Simulation summary

## amorphous InGaZnO4, O atom (bonded to 1 In, 2 Ga and 1 Zn; 3.24 Å from the defect) at an O vacancy holding one H (charge -1; as H on metal; the missing O was bonded to 1 In, 1 Ga and 1 Zn; nearest metals In at 1.9 Å, Ga at 2.1 Å, Zn at 2.1 Å, Ga at 2.8 Å and Ga at 3.2 Å)
LAK on r2SCAN geometries results
remark: such values missed their lab check; a learned potential made the glass; it may ionize in a larger cell; metals trap two of the electrons, and in HSE06 such forms are almost never as stable as charge +1
nuclear quadrupole coupling constant C_Q of ¹⁷O: -1.34 MHz

## silanol-terminated alpha-cristobalite SiO2 (101) surface, 4.9 OH nm⁻², all single silanols, etch step (*O)2SiF2 + HF(g) → (*O)SiF3 + *OH (HF breaking the Si-O back bond; once the site has reacted with 1 HF), surface unit cell of 1.63 nm²
transition-state theory on HSE06-D3(BJ)//r2SCAN+rVV10 results
remark: r2SCAN+rVV10 missed its lab check on barriers; a higher saddle may lie on the way
base-10 logarithm of the forward rate per unoccupied site in s⁻¹, from the gas at 1 Torr, 25 °C: -12.3
base-10 logarithm of the forward rate per unoccupied site in s⁻¹, from the gas at 1 Torr, 250 °C: -6.3
base-10 logarithm of the forward rate per unoccupied site in s⁻¹, from the gas at 1 Torr, 600 °C: -3.1
lg(k/s⁻¹) at 25 °C, reactant already adsorbed: -11.8
lg(k/s⁻¹) at 250 °C, reactant already adsorbed: -1.7
lg(k/s⁻¹) at 600 °C, reactant already adsorbed: 3.8

## dissociation of adsorbed N2H4 into 2 adsorbed NH2 on Mo(110) at a Cp precoverage of 2.3 nm⁻², 1.75 nm² surface supercell
harmonic transition-state theory on rev-vdW-DF2 results
remark: this method missed its lab check on clean surfaces' barriers
200 °C forward rate constant, log10(k/s⁻¹): 11.8
300 °C forward rate constant, log10(k/s⁻¹): 12.1
400 °C forward rate constant, log10(k/s⁻¹): 12.3
log10 of the reverse rate constant in s⁻¹ at 300 °C, per site at unit coverages: -13.1

## aqueous conversion of [CoCl3(H2O)3]⁻ (distorted octahedral, quartet) to [CoCl3(H2O)]⁻ (tetrahedral, quartet), H₂O(l) used to balance the equation
PBE0-D3(BJ)/SMD//B3LYP-D4 with no outer waters results
remark: not checked against measurements
ΔG° at 25 °C: -34.1 kJ mol⁻¹

## bare tetragonal SrTiO3(001), SrO-ended, etch step CH3F(g) → CH3 (on 1 O) + F (on 2 Sr) (CH3F breaking its C-F bond), 1.21 nm² cell
rev-vdW-DF2//r2SCAN+rVV10 results
remark: not checked against measurements
activation energy E_a, referenced to the adsorbed state: 1.71 eV
E_TS relative to the separated reactants: 1.34 eV
reverse reaction barrier: 2.95 eV

## CO2 adsorbed on Rh(111) precovered with 9.9 CO per nm², 1.01 nm² cell
rev-vdW-DF2 results
largest O-C bond length inside the adsorbate: 1.18 Å

## SiHCl3 on clean Si(100)-p(2×2) with buckled dimers, coverage 0.85 per nm², reacted: split into SiHCl2 (on Si) and Cl (on Si), 1 Si-Cl bond opened
r2SCAN+rVV10 results
remark: this method missed its lab check; other products may be lower
adsorption energy with surface reaction, referenced to the gas-phase molecule (exothermic negative): -2.45 eV

## bare Ru(0001), reaction BuCN → C5H8N* + H* (by C-H scission; BuCN = pentanenitrile), 1.01 nm² cell
r2SCAN+rVV10 results
remark: not checked against measurements
reaction energy from the separated reactants to the adsorbed products: -2.36 eV

## monoclinic HfO2 (P21/c), Nb on Hf's site next to a vacancy of O, on the O site with 4 Hf neighbours at a mean 2.20 Å, net spin 0 μB at charge +1 and 1 μB at charge 0
HSE06 results
configuration coordinate displacement ΔQ for the +1/0 transition: 1.81 amu^½ Å
largest single-atom relaxation between charge states +1 and 0: 0.11 Å

## polar o-phase (Pca21) Hf0.5Zr0.5O2 (001) film with 6 layers of metal ions and vacuum on both sides, polar axis along c, alternating Hf/Zr layers, uptake of 2 H2O per 26 Å² on each face, face polarity labels taken from the as-cut slab
LDA on r2SCAN+rVV10 geometries results
remark: not checked against measurements; the film left that phase as it relaxed, and what it became depends on the search
surface excess energy per unit area relative to the parent crystal and gaseous H2O at 0 K, averaged over both sides: -0.722 J/m2
E_form from bulk monoclinic P21/c and free molecular H2O at 0 K: -154.7 meV per cation

## WOCl3(a) → WOCl2(a) + Cl(a) on the Si-terminated (112) face of the tetragonal polymorph of WSi2
r2SCAN+rVV10//rev-vdW-DF2 results
remark: this method puts whole depositions too far uphill; the surface itself rearranges
reaction energy with each species adsorbed separately: -1.02 eV

## initially bare bixbyite In2O3(111), after replacing 6.8 O per nm² by 2 Cl each, reaction O(surface) + 2 HCl(g) → 2 Cl(surface) + H2O(g), 1.78 nm² cell
HSE06//r2SCAN+rVV10 results
remark: not checked against measurements; a rebuilt layer, which a real surface needn't reach
mean differential reaction energy over the range from zero to this coverage: -1.47 eV
ΔE_r averaged over the coverage interval starting at 5.1 nm⁻² and ending at this coverage: -0.91 eV

## otherwise H-covered 4H-SiC(000-1), reaction SiH2(g) → SiH2* (addition to dangling bonds; the Si atom bridges the two sites) at two neighbouring top atoms (bare C and bare C), surface cell area 0.98 nm²
HSE06-D3(BJ)//r2SCAN+rVV10 results
remark: not checked against measurements; a structure isn't fully relaxed
E_rxn (product vs. separated reactants): -5.46 eV

## the gas-phase dissociative electron attachment e⁻ + HfHF → HfH⁻ + F
r2SCAN-D4//ωB97X-D3(BJ) results
remark: not checked against measurements
minimum energy thermochemically required for the reaction at 0 K: 6.40 eV

## adsorbed CH3CH(CH3)NC(CH3)NC(CH2)CH3 on Cu(111)
rev-vdW-DF2 results
adsorbate net charge from Bader charge analysis: -0.46 e
adsorption-induced work function shift Δφ for a surface area of 1.41 nm² per adsorbate: -1.18 eV
upper end of the adsorbate's harmonic vibrational spectrum: 3105 cm-1

## monoclinic ZrO2, Cr_Zr center, N↑ − N↓ equivalent to 2 μB at q = 0 and 3 μB at q = -1
HSE06 results
remark: the host also self-traps holes; such barriers missed their lab check, and real ones can be far lower
classical hole capture barrier at charge -1 from the configuration coordinate diagram: 0.07 eV
hole capture barrier from Marcus theory (initial charge state -1): 0.02 eV

## CoAl (Pm-3m), randomly placed Co atoms on Al sites, 11.8 per 100 lattice sites, or 24% of the Al sites, begun with parallel moments
PBEsol results
magnetic moment magnitude averaged over atoms: 0.46 μB
largest local magnetic moment magnitude: 1.77 μB